We ran DFT (r2SCAN) on the (116) surface plane of Nb-Tc compound NbTc2 (space group I4/mmm, tetragonal) and found that its E_surf is 2.78 J m⁻².